Task: estimate the rev-vdW-DF2//r²SCAN+rVV10 result for phenol adsorbed on hydroxylated α-Al2O3(0001), with 15.3 bridging OH per nm² (coverage 0.73 per nm², intact) (remark: not checked against measurements).
Answer: binding energy to the surface (negative if bound) -0.86 eV

Task: estimate the HSE result for Cr_Ga in GaN (charge +1, spin 1, about C3v symmetry, nucleus: Ga with 4 N at 1.94 to 1.99 Å, 3.2 Å from the atom with the most spin, mean of 3 alike).
Answer: ⁶⁹Ga quadrupole coupling constant 13.9 MHz, quadrupolar asymmetry parameter η_Q 0.29, integrated spin magnetization in the atom's Voronoi volume 0.006 electrons, N_s↑ − N_s↓ in the atom's PAW sphere 0.002 electrons and local p-channel spin population (PAW-sphere projection) 0.004 electrons